Calculated properties

At the r2SCAN+rVV10 level, Hg₃Sb₂O₂F₁₂ in #166 shows a ΔH_f of -1.97 eV atom⁻¹.
At the DFT (r2SCAN) level, RbB₄CN₃ in #56 shows a ΔH_f of -1.02 eV atom⁻¹.